First-principles data

1T-TiSe2 by r²SCAN+D4 -> elongation of the Wulff shape 1, particle flatness (Wulff model) 3.58, dominant facet family's share of the equilibrium crystal shape (ECS) area 63 %, mean surface energy of the equilibrium morphology 0.30 J m-2, formation energy of a 5 nm nanoparticle -1.236 eV atom⁻¹, equilibrium morphology sphericity 0.71
Ruddlesden-Popper TiSr2O4 (space group I4/mmm), neutral missing oxygen atom (VO) by r²SCAN with the RPA's correction -> RPA-corrected E_vac (most electronegative element) 5.58 eV
Ga2Zr (space group I4_1/amd) by BEEF-vdW -> ΔEf -0.54 eV atom⁻¹
FeRh4 (space group I4/m) by DFT (r2SCAN) -> net magnetization 0.00 μ_B/atom
In3ScS6 (space group I4_1/amd) by DFT (r2SCAN) -> shear modulus μ 23 GPa, Young's modulus 61 GPa
Cu4CaAs3 (space group P4/mmm) by DFT (r2SCAN) -> net magnetization 0.00 μ_B/atom
(101)-oriented Be2MnSi surface (space group I-4m2) by DFT (r2SCAN) -> E_surf 2.35 J m-2
Al4Au4Sr3 (space group I-43m) by DFT-PBEsol -> net magnetization 0.00 μ_B/atom
Ti2GeSi3 (space group C222_1) by DFT-PBEsol -> bulk modulus K 146 GPa
TlZr3S (space group Cmcm) by DFT (r2SCAN) -> ΔEf -0.86 eV atom⁻¹
Fe3Co (space group P4/mmm), (112) surface by RPBE -> E_surf 2.34 J m-2
ZrGe2O6 (space group P-31m), (10-11) surface by DFT (r2SCAN) -> ionization energy 7.39 eV
Hf5CN4 (space group R-3m), Cu as a dilute alloying solute by DFT (r2SCAN) -> E_sol(Cu) 1.09 eV, enthalpy of solution of Cu at saturation 1.09 eV, relaxation volume of the Cu solute -0.6 Å³, ΔH_sol(saturation) − ΔH_sol(elemental reference) 0.00 eV
HgLi2SiO4 (space group Pmn2_1) by r²SCAN+rVV10 -> ΔEf -2.17 eV atom⁻¹
NiAgF3 (space group Cmcm) by DFT (r2SCAN) -> net magnetization 0.00 μ_B/atom
In8Mg8OSe16S3 (space group P-3m1) by HSE06+D3 -> theoretical E_gap 1.59 eV